Computed values

Q: What does HSE give for an As-vacancy complex in C in No. 227 (ground-state configuration in each charge state)?
A: The change in formation energy at a hydrostatic volume change of -1.5% (charge -1, Fermi level at the valence band top) is 217 meV, the change in formation energy at a hydrostatic volume change of +1.5% (charge -1, Fermi level at the valence band top) is -217 meV, the change in formation energy at -2% biaxial strain in the (001) plane in the most favourable orientation (charge -1, Fermi level at the valence band top) is 347 meV, the change in formation energy at +2% biaxial strain in the (001) plane in the most favourable orientation (charge -1, Fermi level at the valence band top) is -778 meV, the change in formation energy at -1% strain under uniaxial stress along [110] in the most favourable orientation (charge -1, Fermi level at the valence band top) is -106 meV and the change in formation energy at +1% strain under uniaxial stress along [110] in the most favourable orientation (charge -1, Fermi level at the valence band top) is -363 meV.

Q: What does HSE give for a Pt atom occupying a Ga lattice site in beta-Ga2O3 in No. 12 (ground-state configuration in each charge state) (remark: not checked against measurements)?
A: The change in formation energy at a hydrostatic volume change of -1.5% (charge +1, Fermi level at the valence band top) is 46 meV, the change in formation energy at a hydrostatic volume change of +1.5% (charge +1, Fermi level at the valence band top) is -44 meV, the change in formation energy at -2% biaxial strain in the (001) plane (charge +1, Fermi level at the valence band top) is 88 meV, the change in formation energy at +2% biaxial strain in the (001) plane (charge +1, Fermi level at the valence band top) is 3 meV, the change in formation energy at -1% strain under uniaxial stress along [100] (charge +1, Fermi level at the valence band top) is -1 meV and the change in formation energy at +1% strain under uniaxial stress along [100] (charge +1, Fermi level at the valence band top) is 4 meV.

Q: What does HSE give for an O atom occupying a C lattice site neighboring interstitial H in 4H-CSi (ground-state configuration in each charge state) (remark: not checked against measurements)?
A: The change in formation energy at a hydrostatic volume change of -1.5% (charge -1, Fermi level at the valence band top) is 102 meV, the change in formation energy at a hydrostatic volume change of +1.5% (charge -1, Fermi level at the valence band top) is -107 meV, the change in formation energy at -2% biaxial strain in the (001) plane (charge -1, Fermi level at the valence band top) is -186 meV, the change in formation energy at +2% biaxial strain in the (001) plane (charge -1, Fermi level at the valence band top) is -145 meV, the change in formation energy at -1% strain under uniaxial stress along [100] in the most favourable orientation (charge -1, Fermi level at the valence band top) is -167 meV and the change in formation energy at +1% strain under uniaxial stress along [100] in the most favourable orientation (charge -1, Fermi level at the valence band top) is -82 meV.

Q: What does HSE give for a Pt atom occupying a Ga lattice site in hexagonal GaN (ground-state configuration in each charge state) (remark: not checked against measurements)?
A: The change in formation energy at a hydrostatic volume change of -1.5% (charge +1, Fermi level at the valence band top) is 100 meV, the change in formation energy at a hydrostatic volume change of +1.5% (charge +1, Fermi level at the valence band top) is -96 meV, the change in formation energy at -2% biaxial strain in the (001) plane (charge +1, Fermi level at the valence band top) is 264 meV, the change in formation energy at +2% biaxial strain in the (001) plane (charge +1, Fermi level at the valence band top) is -266 meV, the change in formation energy at -1% strain under uniaxial stress along [100] in the most favourable orientation (charge +1, Fermi level at the valence band top) is 89 meV and the change in formation energy at +1% strain under uniaxial stress along [100] in the most favourable orientation (charge +1, Fermi level at the valence band top) is -47 meV.

Q: What does GGA-PBEsol give for a Co-on-Si antisite defect in B20 CoSi in No. 198 (remark: not checked against measurements)?
A: The change in formation energy at a hydrostatic volume change of -1.5% is 25 meV, the change in formation energy at a hydrostatic volume change of +1.5% is -25 meV, the change in formation energy at -2% biaxial strain in the (001) plane is 30 meV, the change in formation energy at +2% biaxial strain in the (001) plane is -50 meV, the change in formation energy at -1% strain under uniaxial stress along [100] is 6 meV and the change in formation energy at +1% strain under uniaxial stress along [100] is -9 meV.

Q: What does HSE give for a N atom occupying an O lattice site neighboring an O-site vacancy in GaInO4Zn in No. 10 (no cation disorder, lowest-energy defect geometry at each charge) (remark: not checked against measurements)?
A: The change in formation energy at a hydrostatic volume change of -1.5% (charge +1, Fermi level at the valence band top) is 44 meV, the change in formation energy at a hydrostatic volume change of +1.5% (charge +1, Fermi level at the valence band top) is -49 meV, the change in formation energy at -2% biaxial strain in the (001) plane (charge +1, Fermi level at the valence band top) is 201 meV, the change in formation energy at +2% biaxial strain in the (001) plane (charge +1, Fermi level at the valence band top) is -162 meV, the change in formation energy at -1% strain under uniaxial stress along [100] (charge +1, Fermi level at the valence band top) is 69 meV and the change in formation energy at +1% strain under uniaxial stress along [100] (charge +1, Fermi level at the valence band top) is -70 meV.

Q: What does HSE give for P on Si's site in alpha-quartz SiO2 in P3221 (in its lowest form at each charge) (remark: not checked against measurements)?
A: The change in formation energy at a hydrostatic volume change of -1.5% (charge -1, Fermi level at the valence band top) is 23 meV, the change in formation energy at a hydrostatic volume change of +1.5% (charge -1, Fermi level at the valence band top) is -27 meV, the change in formation energy at -2% biaxial strain in the (001) plane (charge -1, Fermi level at the valence band top) is 138 meV, the change in formation energy at +2% biaxial strain in the (001) plane (charge -1, Fermi level at the valence band top) is -194 meV, the change in formation energy at -1% strain under uniaxial stress along [100] in the most favourable orientation (charge -1, Fermi level at the valence band top) is 27 meV and the change in formation energy at +1% strain under uniaxial stress along [100] in the most favourable orientation (charge -1, Fermi level at the valence band top) is -72 meV.

Task: estimate the HSE result for a Ca atom occupying an Al lattice site in wurtzite AlN in No. 186 (ground-state configuration in each charge state) (remark: not checked against measurements).
Answer: change in formation energy at a hydrostatic volume change of -1.5% (charge -1, Fermi level at the valence band top) 253 meV, change in formation energy at a hydrostatic volume change of +1.5% (charge -1, Fermi level at the valence band top) -249 meV, change in formation energy at -2% biaxial strain in the (001) plane (charge -1, Fermi level at the valence band top) 745 meV, change in formation energy at +2% biaxial strain in the (001) plane (charge -1, Fermi level at the valence band top) -789 meV, change in formation energy at -1% strain under uniaxial stress along [100] in the most favourable orientation (charge -1, Fermi level at the valence band top) 138 meV and change in formation energy at +1% strain under uniaxial stress along [100] in the most favourable orientation (charge -1, Fermi level at the valence band top) -143 meV

Task: estimate the HSE result for an O self-interstitial neighboring an O self-interstitial in m-HfO2 (ground-state configuration in each charge state) (remark: the supercell may bias an open shell's anisotropy; not checked against measurements).
Answer: change in formation energy at a hydrostatic volume change of -1.5% (charge +1, Fermi level at the valence band top) 177 meV, change in formation energy at a hydrostatic volume change of +1.5% (charge +1, Fermi level at the valence band top) -171 meV, change in formation energy at -2% biaxial strain in the (001) plane (charge +1, Fermi level at the valence band top) 202 meV, change in formation energy at +2% biaxial strain in the (001) plane (charge +1, Fermi level at the valence band top) -206 meV, change in formation energy at -1% strain under uniaxial stress along [100] (charge +1, Fermi level at the valence band top) 12 meV and change in formation energy at +1% strain under uniaxial stress along [100] (charge +1, Fermi level at the valence band top) -6 meV

Task: estimate the HSE result for a F atom occupying an O lattice site neighboring an O-site vacancy in θ-Al2O3 in No. 12 (ground-state configuration in each charge state) (remark: the supercell may bias an open shell's anisotropy; not checked against measurements).
Answer: change in formation energy at a hydrostatic volume change of -1.5% (charge 0) 20 meV, change in formation energy at a hydrostatic volume change of +1.5% (charge 0) -28 meV, change in formation energy at -2% biaxial strain in the (001) plane (charge 0) -113 meV, change in formation energy at -1% strain under uniaxial stress along [100] (charge 0) 14 meV and change in formation energy at +1% strain under uniaxial stress along [100] (charge 0) -17 meV

Task: estimate the HSE result for a substitutional S impurity in Si-I (ground-state configuration in each charge state).
Answer: change in formation energy at a hydrostatic volume change of -1.5% (charge +2, Fermi level at the valence band top) 0 meV, change in formation energy at a hydrostatic volume change of +1.5% (charge +2, Fermi level at the valence band top) -2 meV, change in formation energy at -2% biaxial strain in the (001) plane (charge +2, Fermi level at the valence band top) 177 meV, change in formation energy at +2% biaxial strain in the (001) plane (charge +2, Fermi level at the valence band top) 321 meV, change in formation energy at -1% strain under uniaxial stress along [110] (charge +2, Fermi level at the valence band top) 146 meV and change in formation energy at +1% strain under uniaxial stress along [110] (charge +2, Fermi level at the valence band top) 77 meV

Q: What does HSE give for a Ga atom occupying a Ge lattice site in rutile GeO2 (ground-state configuration in each charge state) (remark: not checked against measurements)?
A: The change in formation energy at a hydrostatic volume change of -1.5% (charge -1, Fermi level at the valence band top) is 76 meV, the change in formation energy at a hydrostatic volume change of +1.5% (charge -1, Fermi level at the valence band top) is -73 meV, the change in formation energy at -2% biaxial strain in the (001) plane (charge -1, Fermi level at the valence band top) is 132 meV, the change in formation energy at +2% biaxial strain in the (001) plane (charge -1, Fermi level at the valence band top) is -95 meV, the change in formation energy at -1% strain under uniaxial stress along [100] (charge -1, Fermi level at the valence band top) is 22 meV and the change in formation energy at +1% strain under uniaxial stress along [100] (charge -1, Fermi level at the valence band top) is -10 meV.

Q: What does HSE give for a Mn atom occupying a Zr lattice site in monoclinic O2Zr in No. 14 (ground-state configuration in each charge state) (remark: the supercell may bias an open shell's anisotropy; not checked against measurements)?
A: The change in formation energy at a hydrostatic volume change of -1.5% (charge -1, Fermi level at the valence band top) is -7 meV, the change in formation energy at a hydrostatic volume change of +1.5% (charge -1, Fermi level at the valence band top) is 21 meV, the change in formation energy at -2% biaxial strain in the (001) plane (charge -1, Fermi level at the valence band top) is -43 meV, the change in formation energy at +2% biaxial strain in the (001) plane (charge -1, Fermi level at the valence band top) is -1 meV, the change in formation energy at -1% strain under uniaxial stress along [100] (charge -1, Fermi level at the valence band top) is 33 meV and the change in formation energy at +1% strain under uniaxial stress along [100] (charge -1, Fermi level at the valence band top) is -32 meV.

Q: What does HSE give for an O atom occupying a N lattice site neighboring a N-site vacancy in cubic BN (ground-state configuration in each charge state) (remark: not checked against measurements)?
A: The change in formation energy at a hydrostatic volume change of -1.5% (charge 0) is -43 meV, the change in formation energy at a hydrostatic volume change of +1.5% (charge 0) is 30 meV, the change in formation energy at -2% biaxial strain in the (001) plane in the most favourable orientation (charge 0) is -284 meV, the change in formation energy at +2% biaxial strain in the (001) plane in the most favourable orientation (charge 0) is -47 meV, the change in formation energy at -1% strain under uniaxial stress along [110] in the most favourable orientation (charge 0) is -175 meV and the change in formation energy at +1% strain under uniaxial stress along [110] in the most favourable orientation (charge 0) is -164 meV.

Task: estimate the GGA-PBEsol result for Co on Au's site in Au in Fm-3m (remark: this method missed its lab check).
Answer: change in formation energy at a hydrostatic volume change of -1.5% -88 meV, change in formation energy at a hydrostatic volume change of +1.5% 81 meV, change in formation energy at -2% biaxial strain in the (111) plane -98 meV, change in formation energy at +2% biaxial strain in the (111) plane 51 meV, change in formation energy at -1% strain under uniaxial stress along [100] -5 meV and change in formation energy at +1% strain under uniaxial stress along [100] 3 meV

Q: What does HSE give for a Nb atom occupying an In lattice site in cubic In2O3 (ground-state configuration in each charge state) (remark: not checked against measurements)?
A: The change in formation energy at a hydrostatic volume change of -1.5% (charge +2, Fermi level at the valence band top) is -31 meV, the change in formation energy at a hydrostatic volume change of +1.5% (charge +2, Fermi level at the valence band top) is 30 meV, the change in formation energy at -2% biaxial strain in the (001) plane in the most favourable orientation (charge +2, Fermi level at the valence band top) is 9 meV, the change in formation energy at +2% biaxial strain in the (001) plane in the most favourable orientation (charge +2, Fermi level at the valence band top) is 84 meV, the change in formation energy at -1% strain under uniaxial stress along [110] in the most favourable orientation (charge +2, Fermi level at the valence band top) is -3 meV and the change in formation energy at +1% strain under uniaxial stress along [110] in the most favourable orientation (charge +2, Fermi level at the valence band top) is 4 meV.